DFT results

According to MACE-MPA-0 (machine-learned potential), Zn3CS (Pmmm, orthorhombic) (remark: doubtful: it relaxed to a cell whose proportions differ from the given one's by over 8%) has a Hill-averaged shear modulus G_H of 22.73 GPa and a Hill-averaged Young's modulus of 59.73 GPa.
According to CHGNet 0.3.0+D3(BJ) (machine-learned potential), perovskite CsCdF3 has a volume per atom of 18.5 Å3/atom.
At the LDA level, La2CoMnO6 (Fm-3m, cubic) shows a lowest zone-centre optic mode frequency (negative when imaginary) of -141.1 cm^-1.
In experiments on SiC (F-43m), the smallest direct gap is 6.0 eV (3C, 298 K). According to GLLB-SC, 3C-SiC has a theoretical lowest direct band-gap energy E_dir of 5.610 eV.
According to PBE+D3(BJ), SnGeGaSb3Te8 (Pm) (-1.2% uniaxial strain along [010]) has a maximum distance from Sn to its first-shell neighbors of 3.046 Å and an avg. transverse strain ε_T of 0.393 %.
At the PET-OMat-S (machine-learned potential) level, Ru5Ni3 (Pmm2, orthorhombic) (-2.4% (001) biaxial strain) shows an energy relative to the unstrained structure of 23.36 meV/atom and a direction-averaged in-plane stress σ_ip (positive for tension) of -12.64 GPa.
According to r²SCAN, ordered Si1.5Ge0.5C (Cc, monoclinic) (+1.2% (001) biaxial strain) has a unit-cell edge length a of 5.879 Å, a unit-cell edge length b of 10.21 Å, a cell parameter along the c axis of 5.729 Å, a density of 3.696 g cm⁻³, a nearest-neighbor distance averaged over all atoms of 1.994 Å and a shortest bond length from Si to its first coordination sphere of 1.926 Å.
According to GGA-PBEsol, ordered Zr0.4Ti0.6N (R-3m, rhombohedral) (under 1.5 GPa pressure) has a volume per atom of 10.3 Å3/atom.